DFT results

amorphous ternary oxide containing gallium and zinc in a mole ratio of 1 to 1, Ga atom (bonded to 4 O at 1.81 to 1.88 Å) (the lower in coupling of 2 such), defect-free, quenched sample 7 by r2SCAN meta-GGA (remark: such values missed their lab check; a learned potential made the glass; the sign means little, as η is near 1) → ⁷¹Ga quadrupolar coupling constant C_Q -9.8 MHz, asymmetry parameter η of the electric field gradient tensor 0.92
amorphous In-Ga-Zn oxide (In:Ga:Zn = 1:4:1), Ga atom (bonded to 4 O; 3.34 Å from the defect) at an O vacancy with one H 2.6 Å away (charge -1; as H on metal; the missing O was bonded to 1 In and 2 Ga; the metals nearest to the vacant site are Ga at 1.4 Å, In at 1.9 Å, Ga at 2.1 Å, Zn at 3.1 Å and Ga at 3.4 Å) by HSE06 on r2SCAN geometries (remark: such values missed their lab check; a learned potential made the glass; metals trap two of the electrons, and in HSE06 such forms are almost never as stable as charge +1) → ⁷¹Ga quadrupolar coupling constant C_Q -16.7 MHz